Simulation summary

Formula & Symmetry & Case & Functional & Remark & Result \\
\hline
free-standing (100) slab of antipolar orthorhombic (Pbca) Hf$_{0.5}$Zr$_{0.5}$O$_{2}$ with 6 cation layers & - & Miller indices referred to a 10.0 × 5.2 × 5.1 Å cell, alternating Hf and Zr planes, 2 HCl adsorbed per 27 Å² cell on each surface & r2SCAN+rVV10 & not checked against measurements & mean Cl–cation distance for Cl atoms bonded to 1 cation at the surface 2.40 angstrom; Bader charge averaged over surface Cl atoms with 1 cation–Cl bond -0.63 e; average bond length d$_{avg}$ of surface O coordinated to 4 metal atoms 2.17 angstrom; avg. Bader charge of surface O (CN = 4) -1.33 e; average bond length d$_{avg}$ between surface OH and its 2 coordinating cations 2.16 angstrom; mean net Bader charge of OH bridging 2 cations at the surface -0.67 e \\
polar orthorhombic HfO$_{2}$ (space group Pca2_1) with 6.25% of the cations replaced by La and 6.25% by Nb & - & ε$_{xx}$ = ε$_{yy}$ = 0% referred to the polar phase's (001) plane, this phase's own lowest-energy orientation, one SQS realization, Hf$_{28}$La$_{2}$Nb$_{2}$O$_{64}$ & r2SCAN+rVV10 & not checked against measurements & pseudocubic lattice parameter, shortest axis 5.058 angstrom; median of the three pseudocubic lattice parameters 5.081 angstrom; pseudocubic long-axis length 5.257 angstrom \\
encounter complex in the gas-phase protolytic reaction of Ta(CH$_{3}$O)$_{5}$ with N$_{2}$H$_{4}$ yielding Ta(NH$_{2}$NH)(CH$_{3}$O)$_{4}$ and CH$_{3}$OH & - & spin multiplicity 1 & PBE0-D3(BJ)//ωB97X-D3(BJ) & not checked against measurements & ΔH_298 with respect to the isolated reactants -77.0 kJ/mol \\
zircon (ZrSiO$_{4}$) & - & N–vacancy complex (N$_\text{O}$–V$_\text{O}$), charge 0, spin 1/2, about Cs symmetry, nucleus: Zr with 1 N at 2.11 Å and 7 O at 2.14 to 2.34 Å, 3.55 Å from the atom with the most spin & DD-PBE0 on HSE06 geometries & this charge is never the stable one; the isotropic part lacks core polarization & b(⁹¹Zr) (axial hf coupling, A∥ = a + 2b) -4.17 MHz \\
SiH$_{3}$Cl* → SiH$_{2}$Cl* + H* step on Si-terminated NiSi$_{2}$(111) at a PF$_{3}$ precoverage of 1.7 nm⁻² & - & 1.15 nm² of surface per periodic cell & harmonic transition-state theory on r2SCAN+rVV10//rev-vdW-DF2 & the same calculation in rev-vdW-DF2 missed its lab check on clean surfaces' barriers; an adsorbed state may be short-lived & log10 of the reverse reaction rate per site in s⁻¹ at unit coverages and 300 °C -1.4 \\
Si(100)-(2×1), with one Cl on each dimer atom & - & etch step Cl(g) → Cl (on its neighbour Si), with none of the surface's bonds parted (the first reaction of Cl• near the Si-Si back bond of (*Si)2(*SiCl)SiCl; doped with As; As in place of a subsurface Si, two bonds from the site), 1.18 nm² cell & RPBE//r2SCAN+rVV10 & not checked against measurements; the product is barely a minimum; without the halogen atom's spin-orbit coupling & ΔE from the separated reactants to the product -1.97 eV \\
substitutional Cl on the O site in amorphous In-Ga-O (In:Ga = 1:2) & - & at an O site originally bonded to Ga at 1.79 Å, Ga at 1.83 Å & HSE06 (relaxed in HSE06) & a learned potential made the glass; not checked against measurements; one site in one model & Fermi level, counted upwards from the conduction band minimum, at which the ion takes two electrons and parts into a neutral O vacancy and a distant ion (charge +1) -0.22 eV \\
solid Ti(C9H27Si4)(NMe2)3 (C9H27Si4 has SMILES C[Si](C)(C)[Si-]([Si](C)(C)C)[Si](C)(C)C) & - & molecular crystal, space group R3c, Z = 2 in the primitive cell, hypothetical structure based on the Hf analogue & rev-vdW-DF2 & - & mean Ti-N bond length 1.898 angstrom; mean Ti-Si bond length 2.637 angstrom; intermolecular d$_{min}$(H···H) 2.14 angstrom; minimum intermolecular C–H distance 3.02 angstrom; intermolecular d$_{min}$(C···C) 3.70 angstrom \\
a-InGaO (In:Ga = 2:1) & - & O atom (bonded to 3 In and 1 Ga; 3.70 Å from the defect) at an O vacancy holding two H (charge +2; as one H on metal and a hydroxyl; the missing O was bonded to 1 In and 2 Ga; nearest metals Ga at 2.0 Å, Ga at 2.1 Å, In at 2.4 Å, In at 3.0 Å and Ga at 3.7 Å) & HSE06 on r2SCAN geometries & such values missed their lab check; a learned potential made the glass & C_Q (e²qQ/h) of ¹⁷O 1.96 MHz \\
Ga substituting for Hf near the a-HfO$_{2}$/a-InGaZn$_{4}$O$_{7}$ interface & - & a-HfO$_{2}$ side, 6.0 Å from interface 2, site with 6 O nearest neighbors & TASK & one site in one model; the glass itself may hold the carrier; involves a charge at which the stack's own anions bond to each other; the same calculation in HSE06 missed its lab check & defect level (+1/-1) above E$_{V}$ of a-InGaZn$_{4}$O$_{7}$ 0.66 eV \\
zinc-blende GeSi & F-43m & Sr on Si's site, ordered model, neutral, Sr relaxed off the site, like an interstitial beside a vacancy & HSE06 & rough, as its electronic state depends on the k-points & length of each of the 2 shortest Sr–Ge contacts, counting neighbors of Sr and of its unrelaxed position 2.90 angstrom; d(Sr–Ge) for the 3rd–4th closest Ge atoms among the neighbours of Sr and of its original site 2.98 angstrom \\
substitutional Ni on the Ti site 1.3 Å below the Si-terminated C49-TiSi$_{2}$(021) surface & - & setting a < c < b, Ni not retained on the lattice site & rev-vdW-DF2 & this method missed its lab check on pure metals; the real surface would probably be partly covered by its own adatoms & substitution energy E$_{sub}$ (Ni from FM bulk Ni, Ti to bulk Ti) 1.90 eV; segregation energy relative to the equivalent site 4.5 Å below the surface (negative if this site is favored) -0.57 eV \\
gaseous PtHMe(cod) & - & name: (1,5-cyclooctadiene)hydrido(methyl)platinum & binary-encounter-Bethe (BEB) theory on Hartree-Fock orbitals with an ωB97M-V threshold & not checked against measurements & maximum total electron-impact ionization cross section 28.3 Å²; electron energy at the ionization cross section maximum 75 eV \\
amorphous indium gallium zinc oxide with an atomic ratio of In:Ga:Zn = 2:3:1 & - & Ga atom (bonded to 4 O; 3.55 Å from the defect) at an O vacancy with one H 6.0 Å away (charge -1; as H on metal; the missing O was bonded to 1 In and 2 Ga; the metals nearest to the vacant site are In at 2.0 Å, Zn at 2.3 Å, Ga at 2.5 Å, Ga at 3.0 Å and In at 3.1 Å) & LAK on r2SCAN geometries & such values missed their lab check; a learned potential made the glass; it may ionize in a larger cell; metals trap two of the electrons, and in HSE06 such forms are almost never as stable as charge +1 & C_Q (e²qQ/h) of ⁷¹Ga 8.6 MHz \\
vacancy-compensated Nd-doped HfO$_{2}$ (monoclinic, P21/c) with 6.25% Nd on cation sites and 1.56% vacancies on O sites & - & ε$_{xx}$ = ε$_{yy}$ = +2% referred to the polar phase's (111) plane, this phase's own lowest-energy orientation, one SQS realization, Hf$_{30}$Nd$_{2}$O$_{63}$ & r2SCAN & not checked against measurements & relative energy (polar Pca2_1 film = 0) -7.2 meV per formula unit \\
added fluorine atom in amorphous TaC & - & one cell, deepest site, neighbors: Ta (2.20 Å), Ta (2.20 Å), Ta (2.21 Å), ZPE excluded & PBEsol on rescaled r2SCAN geometries & not checked against measurements; a site's energy may be too low, if the glass itself settled; a most stable site has a host atom moved to another place, and a lower one may have been missed; a learned potential made the glass & solution energy per atom at the most stable site relative to F$_{2}$ gas -3.75 eV \\
α-cristobalite SiO$_{2}$(101) surface with 2.4 trimethylsiloxy and 2.4 OH groups per nm² & - & band of the rock of CH3 bonded to Si (mixed with the motion of the slab's own bonds; 4 modes per cell) at the reacting site before the step O-H* + SiMe3(NMe2) → O-SiMe3* + HNMe2, cell covering 1.6 square nanometres & PBEsol & not checked against measurements; one of several forms of this termination; less sure, as it couples to atoms that were held & IR intensity per cell with the field normal to the surface 61 km/mol \\
gaseous Rh(C2H5)2Cl & - & - & ωB97X-D3(BJ) & - & μ 5.50 D \\
reaction Ru(CH2CHCH2)2(cod)* → Ru(CH2CHCH2)(CH2CCH2)(cod)* + H* on Ru(0001) precovered with 1.9 CH2CHCH2 per nm² & - & 1.59 nm² cell, cod: 1,5-cyclooctadiene & r2SCAN+rVV10//rev-vdW-DF2 & the same calculation in rev-vdW-DF2 missed its lab check on clean surfaces' barriers; it binds differently on the clean surface & transition-state destabilisation relative to the clean surface, both energies referenced to the gas (positive = less stable) 0.68 eV \\
intermediate (local minimum) of Si-N bond breaking in Si(CH$_{3}$)(OH)$_{2}$-NHSiH$_{3}$ (SiCN cluster model) by H$_{3}$PO$_{4}$ and H$_{3}$O⁺ in water & - & 3 further explicit waters, etchant at 1 mol/L, its parts already together, associative path; at this point: adduct & ωB97M-V/SMD//B3LYP-D4 & - & Si-N Wiberg bond order (bond to the leaving group) 0.37; central Si atomic charge (IAO) 1.75 e; partial charge on the leaving nitrogen from intrinsic atomic orbital analysis -0.94 e \\
gas-phase ion-pair formation e⁻ + Ti(NCO)(NMe2)3 → Ti(NMe2)3⁺ + NCO⁻ + e⁻ & - & - & r2SCAN-D4//ωB97X-D3(BJ) & not checked against measurements & thermodynamic threshold energy at 0 K 7.07 eV \\
thermal ALD of CoSi$_{2}$ on Co/Si-terminated CoSi$_{2}$(110) using Co(acac)2 followed by Si$_{2}$H$_{6}$ & - & doses: 10 Pa for 2 s then 100 Pa for 10 s, with 5 s purges, acac: acetylacetonate & a mean-field microkinetic model on optB88-vdW//rev-vdW-DF2 (worse than guessing on published processes) & this model missed its lab check; the model has no sink for the precursor's carbon, so any that stays limits growth; no growth of CoSi2, with solid C favoured; that may be false, as this functional puts deposition too far uphill & net Co growth per cycle at 100 °C 0.00 atoms/nm²; net Si growth per cycle at 100 °C 0.00 atoms/nm²; net Co growth per cycle at 200 °C 0.00 atoms/nm²; net Si growth per cycle at 200 °C 0.00 atoms/nm²; net Co growth per cycle at 300 °C 0.00 atoms/nm²; net Si growth per cycle at 300 °C 0.00 atoms/nm² \\
rutile germanium(IV) oxide & P4$_{2}$/mnm & Tc-on-Ge substitution (Tc$_\text{Ge}$), charge +1, spin 1, about C2h symmetry, nucleus: O with 1 Tc at 1.91 Å and 2 Ge at 1.91 Å, 1.91 Å from the atom with the most spin, mean of 2 alike & HSE06 & the ground state is unsure & smallest-magnitude principal value of the ¹⁷O hyperfine tensor -1.61 MHz; intermediate-magnitude principal value of the ¹⁷O hyperfine tensor 3.09 MHz; ¹⁷O A-tensor eigenvalue of largest magnitude 9.03 MHz; core contribution to the ¹⁷O Fermi contact term -1.16 MHz \\
zinc-blende GaAs & F-43m & Ga on As's site next to Ga on As's site, charge 0, spin 1, about Cs symmetry, nucleus: Ga with 4 Ga at 2.40 to 2.57 Å, part of the defect and with the most spin, mean of 2 alike & DD-PBE0 on HSE06 geometries & the ground state is unsure & net spin within the atom's Voronoi cell 0.223 electrons \\
heavily vanadium-doped ZnO (P63mc, 6.25% of the zinc replaced, 2.6×10²¹ dopant atoms/cm³) & - & neutral dopants on a regular lattice, r2SCAN cell of the dopant-free crystal, SOC off & r2SCAN & not checked against measurements & ΔE$_{VBM}$ (doped minus undoped, host cores aligned) -0.032 eV; Bloch character retained by the valence band edge 73 %; V character of the VBM 0.2 %; minority-spin VBM minus majority-spin VBM 0.004 eV; shift of the conduction band minimum on doping, referenced to the host atomic cores -0.001 eV; spectral weight retained by the conduction band edge 98 % \\
wurtzite GaN & P63mc & Mn on Ga's site next to Zn on Ga's site, charge -1, spin 2, about Cs symmetry, nucleus: Mn with 4 N at 1.89 to 2.01 Å, part of the defect and with the most spin & HSE06 & - & net spin within the atom's Voronoi cell 3.837 electrons; integrated s spin density inside the atomic PAW sphere 0.024 electrons; site-projected net spin of p character (PAW sphere) 0.053 electrons; d-projected spin magnetization within the atom's PAW sphere 3.667 electrons \\
adsorbate-free Ir(111) & - & band of the symmetric Ru-C stretch of CH bonded to two C and Ru (one mode per cell) at the reacting site after the step Ru(EtCp)2 → C14H17Ru* + H* (Ru(EtCp)2 dissociates at a C-H bond of an ethyl's CH3), cell covering 1.0 square nanometres & PBEsol & the product may have lower forms & mean length of the bonds involved in the stretch 2.164 angstrom \\
β-Ga2O3 & C2/m & Fe on Ga's site next to Li on Ga's site, charge -2, spin 5/2, on the Ga site with 6 O at a mean 2.00 Å and the Ga site with 6 O at a mean 2.00 Å, about C1 symmetry, nucleus: O with 2 Ga at 1.81 to 1.93 Å, 1 Fe at 2.01 Å and 1 Li at 2.28 Å, 2.01 Å from the atom with the most spin & HSE06 & - & site-projected net spin of p character (PAW sphere) 0.080 electrons \\
surface decomposition of AlCl$_{2}$* to AlCl* + Cl* on the Al termination of Ni$_{2}$Al$_{3}$(10$\bar{1}$1) & - & - & harmonic transition-state theory on rev-vdW-DF2 & this method missed its lab check on barriers & log₁₀ of the forward rate constant k$_{f}$ (s⁻¹) at 200 °C 10.6; log₁₀ of the forward rate constant k$_{f}$ (s⁻¹) at 300 °C 10.9; log₁₀ of the forward rate constant k$_{f}$ (s⁻¹) at 400 °C 11.2; log10 of the reverse reaction rate per site in s⁻¹ at unit coverages and 300 °C 6.4 \\
loss of one H atom from adsorbed HCOOH to the Mo(110) surface, leaving COOH* and H*, at a (CH$_{3}$)$_{3}$CN precoverage of 2.9 per nm² & - & 1.75 nm² of surface per periodic cell & optB88-vdW//rev-vdW-DF2 & the same calculation in rev-vdW-DF2 missed its lab check on clean surfaces' barriers; the clean surface's cell may differ in width & transition-state destabilisation relative to the clean surface, both energies referenced to the gas (positive = less stable) 0.13 eV \\
cubic yttrium sesquioxide & Ia$\bar{3}$ & N–Si complex (N$_\text{O}$–Si$_\text{Y}$), charge +3, spin 1/2, on the Y site with 6 O at a mean 2.28 Å, about C1 symmetry, nucleus: Y with 6 O at 2.17 to 2.66 Å, 3.48 Å from the atom with the most spin & HSE06 & the isotropic part lacks core polarization & isotropic part of the ⁸⁹Y hyperfine tensor -4.21 MHz; axial component b of the ⁸⁹Y hyperfine tensor (where A∥ = a + 2b) -0.81 MHz \\
an O vacancy with added 2 F near the interface of amorphous ZrO2 on amorphous Al2O3 & - & 0.1 Å into the amorphous Al2O3 from interface 1 & TASK & one site in one model; shallow levels aren't counted; a nearby site is lower; a lower state of another sort isn't counted; includes a wider rearrangement of the stack; its depth differs with its charge & thermodynamically stable charge state with E$_{F}$ at the valence band maximum of amorphous ZrO$_{2}$ 2 e; stable charge state with the Fermi level at the conduction band minimum of a-ZrO$_{2}$ 0.00 e \\